First-principles data

## BiSi2Ti5 in Fmmm
HSE06 results
density of states within about 0.4 eV of the Fermi level: 0.691 states/eV per atom

## Al5Ca2Ga2 in P4/mmm, neutral Ga(Al) (10-fold site), 36-atom cell
HSE06 results
density of states within about 0.4 eV of the Fermi level: 0.272 states/eV per atom

## N3Ti2W2 in I4/mmm, neutral W(i), 35-atom cell
r²SCAN+SOC results
density of states within about 0.4 eV of the Fermi level: 0.404 states/eV per atom

## Ni3Ta in Fmmm
r²SCAN results
density of states within about 0.4 eV of the Fermi level: 0.419 states/eV per atom

## Al4NAs3 in C2
optB86b-vdW results
density of states within about 0.4 eV of the Fermi level: 0.145 states/eV per atom

## In3La9N2 in P-3m1, Pb(In) (site 2 of 2), 1 in 6
r²SCAN+rVV10+SOC results
density of states within about 0.4 eV of the Fermi level: 0.834 states/eV per atom

## Hf2Ir3Sc2 in R-3m
LDA results
density of states within about 0.4 eV of the Fermi level: 0.414 states/eV per atom

## Cu8Sb in I4/mmm
r²SCAN results
density of states within about 0.4 eV of the Fermi level: 0.299 states/eV per atom

## HfN5Ti3Zr in I4mm, C(N) (next to 1 Hf, 4 Ti and 1 Zr), 10% C
BEEF-vdW results
density of states within about 0.4 eV of the Fermi level: 0.409 states/eV per atom

## AgAu3Zn8Zr4 in Imm2
r²SCAN results
density of states within about 0.4 eV of the Fermi level: 0.445 states/eV per atom
energy of mixing from ZrAuZn2 and ZrAgZn2 in the Cmcm structure: 1.408 meV/atom

## Ta10Ge7 in P-31m
HISS results
density of states within about 0.4 eV of the Fermi level: 0.354 states/eV per atom

## Hf2MoZn2 in Cmmm
rev-vdW-DF2 results
density of states within about 0.4 eV of the Fermi level: 0.760 states/eV per atom

## Ca2Pt7GaSi3 in I-4m2, neutral Si vacancy (5-fold site), 26-atom cell
r²SCAN+D3(BJ)-ATM+SOC results
density of states within about 0.4 eV of the Fermi level: 0.390 states/eV per atom

## L12 NbRu3
optB88-vdW results
density of states within about 0.4 eV of the Fermi level: 1.116 states/eV per atom

## GeLa4Mg3 in P4/mmm, Pb(Mg) (14-fold site), 1 in 12
PBEsol results
density of states within about 0.4 eV of the Fermi level: 0.946 states/eV per atom

## CoAg in P-3m1
r²SCAN results
density of states within about 0.4 eV of the Fermi level: 0.662 states/eV per atom
spin polarisation near the Fermi level: -62.07 %
largest spin moment on one atom: 2.019 μB